Computed values

compound	symmetry	theory	crystallographic density D_x [g/cm³]	E_hull (compound itself excluded from the hull) [meV atom⁻¹]	cohesive energy [eV per atom]	DOS at E_F [per eV per atom]
Eu₃Ag₂	No. 127	r²SCAN	7.26	2	2.71	0.84